DFT results

Formula, Case, Method, Lattice parameter a [angstrom], Mean dopant–neighbour distance over the 12 closest atoms [angstrom], ΔV_atom/V_atom [%]
L12-ordered CoPt3, "Ti_Pt, 1 in 24", r²SCAN, 3.869, 2.711, -0.082